Simulation summary

Q: What does r²SCAN+rVV10 give for Na2GaAlTe4 (I-42m, #121)?
A: The volume per atom is 28 Å^3/atom.

Task: estimate the DFT-HSE06 result for Lu4B2O9 (P2_1/c, #14).
Answer: formation enthalpy -3.3 eV per atom

Q: What does r²SCAN+U give for Zn4Cr3O13 (P-43m, #215)?
A: The volume per atom is 26 Å^3/atom.

Task: estimate the DFT-r2SCAN result for EuAu3 (P63/mmc).
Answer: maximum local moment m_max 6.74 μB, μ0M 0.00 T, unsigned degree of spin polarisation at EF 0.0 % and energy of the lowest non-ferromagnetic order relative to the ferromagnetic state -4 meV per magnetic atom

Task: estimate the DFT-r2SCAN result for ScNi2Al (Fm-3m, #225).
Answer: calculated density 5.80 g/cc, energy relative to competing phases -12 meV per atom, cohesion energy 4.85 eV per atom and total density of states (TDOS) at EF 0.54 per eV per atom

Q: What does DFT-HSE06 give for K5Na7O6 (C2, #5)?
A: The calculated VBM–CBM gap is 3.2 eV.

Task: estimate the r²SCAN+rVV10 result for Cs2ZnPdF6 (I4/mmm, #139).
Answer: formation enthalpy -2.5 eV per atom

Q: What does DFT-HSE06 give for Li2WS4 (I-42m, #121)?
A: The calculated minimum direct energy gap is 3.02 eV.

Task: estimate the DFT-r2SCAN result for Be3OF4 (Ima2, #46).
Answer: volume per atom 9 Å^3/atom

Task: estimate the G0W0 from r²SCAN, before the exciton result for wurtzite ZnS (P63mc).
Answer: calculated QP gap Eg (G₀W₀, no e–h interaction) 3.76 eV

Q: What does DFT-r2SCAN give for CsTaCl6 (Pmn21)?
A: The calculated density is 3.24 g/cc, the energy relative to competing phases is 16 meV per atom and the cohesion energy is 3.90 eV per atom.

Task: estimate the DFT-r2SCAN result for NaFeSe2 (I-42d, #122).
Answer: calculated VBM–CBM gap 1.1 eV

Task: estimate the DFT-r2SCAN result for Mn7TeO12 (R-3).
Answer: formation enthalpy -1.9 eV per atom

Task: estimate the DFT-PBE result for LiTaWO6 (Ima2).
Answer: total magnetic moment per atom 0.0 Bohr magnetons per atom

Q: What does DFT-r2SCAN give for AuCd2 (Fm-3m)?
A: The total magnetic moment per atom is 0.0 Bohr magnetons per atom.

Q: What does DFT-HSE06 give for Cs3ZnICl4 (I4/mcm, #140)?
A: The calculated VBM–CBM gap is 5.0 eV.

Task: estimate the DFT-PBE result for trititanium aluminide (I4/mmm, #139).
Answer: calculated density 4.23 g/cc, energy relative to competing phases 28 meV per atom, cohesion energy 5.07 eV per atom and total density of states (TDOS) at EF 1.06 per eV per atom
Measurements on Ti3Al (P63/mmc) find a density of 4.2 g/cm³.

Task: estimate the DFT-r2SCAN result for Ta3FeB3 (Cmcm, #63).
Answer: calculated density 13.39 g/cc, energy relative to competing phases 41 meV per atom, cohesion energy 7.45 eV per atom and total density of states (TDOS) at EF 0.40 per eV per atom

Task: estimate the r²SCAN+rVV10 result for LiBC2N4 (I-42d).
Answer: volume per atom 10 Å^3/atom

Q: What does DFT-r2SCAN give for Co2B (I4/mcm)?
A: The formation enthalpy is -0.2 eV per atom.

Q: What does DFT-PBEsol give for Co8TiS8 (Fm-3m)?
A: The volume per atom is 14 Å^3/atom.

Q: What does r²SCAN+U+rVV10 give for FeCr2Cl6 (Pnnm, #58)?
A: The calculated density is 3.16 g/cc and the energy relative to competing phases is 19 meV per atom.

Q: What does r²SCAN+rVV10 give for TlC3F (R-3m)?
A: The shear elastic modulus is 40 GPa and the Young modulus is 99 GPa.

Q: What does DFT-HSE06 give for Sr2GdTaO6 (I4/m)?
A: The volume per atom is 14 Å^3/atom.